tetragonal Ni-Sn compound Ni2Sn [P4/nmm]; DFT (PBEsol); calculated band gap: 0.00 eV
monoclinic As1 Ga1 In1 P1 [Cc]; r2SCAN meta-GGA; energy of mixing from InGaP2 and InGaAs2 in the I-42d structure: 3.125 meV/atom
tetragonal ordered W0.5Mo0.5Pt2 [P4/mmm], +1.6% strain applied along the [001] axis; EAM (force field); lowest optical phonon at the zone centre (negative if imaginary): 45.15 cm⁻¹
triclinic Ga1 O5 S1 Sb1 Zn2 [P1]; HLE17; mean electron effective mass: 0.23 electron masses
tetragonal ordered In0.8Al0.2Sb [I-4m2], [110]–[001] shear strain: +0.75%; PET-OMat-S+D3(BJ) (machine-learned potential); lowest optical phonon at the zone centre (negative if imaginary): 28.09 cm⁻¹
rhombohedral As3 Ga2 In5 Sb4 [R3m]; PET-MAD-S 1.6 (machine-learned potential); elastic constant C44: 22.00 GPa; Poisson's ratio (Hill average): 0.286; Vickers hardness (empirical estimate): 3.649 GPa; longitudinal speed of sound in a polycrystal: 3.810 km/s; transverse speed of sound in a polycrystal: 2.086 km/s; elastic Debye temperature: 221.8 K
HfCoGe [P4/nmm]; MACE-MPA-0 (machine-learned potential); bulk modulus: 158 GPa
orthorhombic V-Mo-Mn-Cr compound V6Mo3MnCr2 [Cmmm], +2.4% strain applied along the [010] axis; PET-OMat-S (machine-learned potential); volume: 13.4 Å³ per atom